Computed values

| formula | symmetry | theory | remark | result | measured |
|---|---|---|---|---|---|
| FeScW2O6F6 | R3 | r2SCAN+U+rVV10 | - | net moment 0.00 μB per atom | - |
| cubic AuBa<sub>2</sub>As | Fm-3m | r²SCAN | with spin-orbit coupling | energy above competing phases 36 meV/atom | - |
| (211) Heusler FeCo<sub>2</sub>Si surface | - | r²SCAN | - | work function 4.31 eV | - |
| trigonal IrMnCsH<sub>6</sub> | P312 | r²SCAN | - | volume 14.3 Å³ per atom | - |
| orthorhombic Mn<sub>3</sub>HTe<sub>2</sub>Br | P222<sub>1</sub> | HSE06 | - | mean altermagnetic splitting in HSE06 0.389 eV | - |
| triclinic MoSbO<sub>5</sub> | P-1 | HSE06+D3 | the magnetic order is undecided | largest atomic moment 0.36 μB; magnetisation 0.04 T; lead of parallel spins over the best other order 0.0 meV per magnetic atom | - |
| (10-11) rhombohedral TiCr<sub>3</sub>FeTe<sub>6</sub> surface | R3 | r²SCAN | - | surface energy 0.53 J/m² | - |
| MgZn3Se4 | I-42m | HSE06 | - | calculated band gap 2.62 eV | - |
| ZnBe2Si3N6 | Cm | r²SCAN | - | electronic permittivity by r2SCAN 4.51 | - |
| hexagonal VTi<sub>3</sub>N<sub>4</sub> | P6<sub>3</sub>/mmc | r²SCAN | - | energy of formation -1.73 eV per atom | - |
| monoclinic Sn<sub>3</sub>AlBa | C2/m | r²SCAN | - | volume 31.2 Å³ per atom | - |
| K2ZnH2O | Cmcm | r²SCAN | - | energy of formation -0.78 eV per atom | - |
| monoclinic NbNF<sub>2</sub> | P2<sub>1</sub>/c | r2SCAN+rVV10 | - | density 4.65 g/cm³; energy above competing phases 10 meV/atom; cohesive energy 5.80 eV/atom | - |
| YInSe2 | R-3m | r2SCAN+rVV10 | - | net moment 0.00 μB per atom | - |
| monoclinic aluminum oxide | C2/m | HSE06 | - | calculated band gap 6.93 eV | band gap = 7.4 eV (θ) |
| HgCdO2 | R-3m | HSE06 | - | calculated least direct gap 1.93 eV | - |